{"formula": "Co4Ga3Ge", "sg": "R-3m, #166", "xc": "r2SCAN", "electronic density of states near the Fermi level (within about 0.2 eV) [states/eV per atom]": 0.369, "spin polarisation in the vicinity of the Fermi level [%]": 29.37, "Voigt–Reuss–Hill shear modulus [GPa]": 80.90, "E_Hill [GPa]": 212.3, "elastic stiffness coefficient c11 [GPa]": 309.5, "elastic stiffness coefficient c12 [GPa]": 137.4}
{"formula": "δ-SnAu", "sg": "P63/mmc, #194", "xc": "HSE12", "electronic density of states near the Fermi level (within about 0.2 eV) [states/eV per atom]": 0.276, "mean magnitude of the group velocity on the Fermi surface [10⁵ m/s]": 13.88}
{"formula": "Ti4CN3", "sg": "Cmmm, #65", "case": "ε_[010] = +1.6%, uniaxial", "xc": "TM", "electronic density of states near the Fermi level (within about 0.2 eV) [states/eV per atom]": 0.373}
{"formula": "Mg4LaGe3", "sg": "P4/mmm, #123", "xc": "PBEsol", "electronic density of states near the Fermi level (within about 0.2 eV) [states/eV per atom]": 0.335, "Voigt–Reuss–Hill shear modulus [GPa]": 31.55, "E_Hill [GPa]": 80.38, "elastic stiffness coefficient c11 [GPa]": 117.0, "elastic stiffness coefficient c12 [GPa]": 22.69, "elastic stiffness coefficient c13 [GPa]": 40.02}
{"formula": "full-Heusler TiRu2Ga", "xc": "AM05+SOC", "electronic density of states near the Fermi level (within about 0.2 eV) [states/eV per atom]": 0.890}
{"formula": "ordered Ti0.5Hf0.5N", "sg": "R-3m, #166", "case": "at p = 8 GPa", "xc": "LAK", "electronic density of states near the Fermi level (within about 0.2 eV) [states/eV per atom]": 0.374, "mean magnitude of the group velocity on the Fermi surface [10⁵ m/s]": 6.702}
{"formula": "Ti6ZnBi2", "sg": "P-62m, #189", "xc": "PBEsol", "electronic density of states near the Fermi level (within about 0.2 eV) [states/eV per atom]": 0.707}
{"formula": "MgRuIrSn", "sg": "F-43m, #216", "xc": "optB86b-vdW+SOC", "electronic density of states near the Fermi level (within about 0.2 eV) [states/eV per atom]": 0.395}
{"formula": "MnPtCu2", "sg": "P4/mmm, #123", "case": "at p = 2.5 GPa", "xc": "mTASK", "electronic density of states near the Fermi level (within about 0.2 eV) [states/eV per atom]": 0.181, "mean magnitude of the group velocity on the Fermi surface [10⁵ m/s]": 8.697, "spin polarisation in the vicinity of the Fermi level [%]": -5.36, "highest spin magnetic moment among all atomic sites [μ_B]": 4.308}
{"formula": "ZrNi4Au4", "sg": "I4/mmm, #139", "xc": "LDA", "electronic density of states near the Fermi level (within about 0.2 eV) [states/eV per atom]": 0.538}
{"formula": "Y2Ga2Sn2N", "sg": "I4/mmm, #139", "xc": "r2SCAN", "electronic density of states near the Fermi level (within about 0.2 eV) [states/eV per atom]": 0.311}
{"formula": "Fe2PdAlC", "sg": "P4/mmm, #123", "xc": "PBEsol", "electronic density of states near the Fermi level (within about 0.2 eV) [states/eV per atom]": 0.762, "spin polarisation in the vicinity of the Fermi level [%]": -44.90, "highest spin magnetic moment among all atomic sites [μ_B]": 1.324, "MCA energy (positive for easy-axis anisotropy) [meV/atom]": -0.045, "volumetric magnetocrystalline anisotropy K_mc (positive for easy axis, negative for easy plane) [MJ/m³]": -0.630, "atomic orbital magnetic moment (most magnetic element) [μ_B]": 0.022}